DFT results

We ran GGA-PBEsol on CGe2Si7 (space group R3m) and found that its computed E_gap is 0.00 eV.

We ran GGA-PBE on CoAg intermetallic (space group P6̄m2) (-3% strain along the [112̄0] axis, no transverse cell relaxation) and found that its average distance from each atom to its closest neighbor is 2.628 Å, its shortest Co–neighbor distance in the first coordination shell is 2.628 Å and its maximum first-shell Co–neighbour separation r_max is 2.772 Å.

We ran HSE03 on W₂MoTaCN₃ (space group P3m1) and found that its computed E_gap is 0.00 eV.

When zirconium titanium nitride (Zr₂TiN₃) (space group Immm) is calculated with r²SCAN (remark: doubtful: it includes the strain energy of another functional's geometry), the enthalpy of formation is -1.94 eV/atom.